PBEsol gives a Ti-for-Zr substitution (Ti(Zr)) in ZrCu₂Ga (P6₃/mmc) (1 out of 8) a density of states within about 0.4 eV of the Fermi level of 0.432 states/eV per atom.
r2SCAN gives a neutral Zr-on-Hf antisite (Zr(Hf)) in Hf₂Zr₅NbN₈ (P2/m) (supercell size: 32 atoms) a density of states within about 0.4 eV of the Fermi level of 0.309 states/eV per atom.
mBEEF gives Ge₄Si₁₁C (Cm) a density of states within about 0.4 eV of the Fermi level of 0.041 states/eV per atom.
r2SCAN gives Nb3Sb (Pm-3n) a density of states within about 0.4 eV of the Fermi level of 0.667 states/eV per atom.
r2SCAN+SOC predicts that a neutral Nb vacancy (V(Nb)) (16-fold site) in Nb₄SiC₂ (Cmcm) (supercell size: 42 atoms) has a density of states within about 0.4 eV of the Fermi level of 0.378 states/eV per atom.
PBEsol gives a Si-for-Al substitution (Si(Al)) (site 3 of 3) in Ca₂Pd₃Al₄Ge (P-4m2) (x_Si = 5%) a density of states within about 0.4 eV of the Fermi level of 0.460 states/eV per atom.
PBEsol predicts that a neutral W-on-Cu antisite (W(Cu)) (site 1 of 2) in WPd₅Cu₄ (P4/mmm) (supercell size: 40 atoms) has a density of states within about 0.4 eV of the Fermi level of 0.663 states/eV per atom.
r2SCAN+D3(BJ) gives a neutral W-on-Nb antisite in Nb3W5 (Im-3m) (32-atom cell) a density of states within about 0.4 eV of the Fermi level of 0.464 states/eV per atom.
OFR2 predicts that infinite-layer CaCuO₂ has a density of states within about 0.4 eV of the Fermi level of 0.178 states/eV per atom.
r2SCAN predicts that a Na-for-Zr substitution (Na(Zr)) (18-fold site) in Zr₂Ru₁₂Si₇ (P-6) (1 out of 4) has a density of states within about 0.4 eV of the Fermi level of 0.808 states/eV per atom.
r2SCAN gives V₄Ru₈GaSi₃ (Pmmm) a density of states within about 0.4 eV of the Fermi level of 0.506 states/eV per atom, a spin polarisation near the Fermi level of 52.19 %, a largest spin moment on one atom of 1.002 μB and an energy of mixing from VRu2Ga and VRu2Si in the P42/mmc structure of -3.429 meV/atom.
PBEsol gives Sn₂Si₅ (P1) a density of states within about 0.4 eV of the Fermi level of 0.123 states/eV per atom.
r2SCAN predicts that a neutral Fe vacancy (site 3 of 4) in Hf3Fe8Ga (Cm) (36-atom cell) has a density of states within about 0.4 eV of the Fermi level of 0.630 states/eV per atom, a spin polarisation near the Fermi level of -24.28 %, a net spin moment of the cell of 44.66 μB and a largest spin moment on one atom of 2.559 μB.
HISS gives neutral N in an interstitial position (Nᵢ) in Ba₈Au₂AgP (P2/m) (supercell size: 24 atoms) a density of states within about 0.4 eV of the Fermi level of 0.574 states/eV per atom.
PBEsol predicts that SrRhGe₂Si (I4mm) has a density of states within about 0.4 eV of the Fermi level of 0.362 states/eV per atom.
r2SCAN gives a Zn-for-Nb substitution (Zn(Nb)) in NbO (Pm-3m) (1 out of 12) a density of states within about 0.4 eV of the Fermi level of 0.334 states/eV per atom.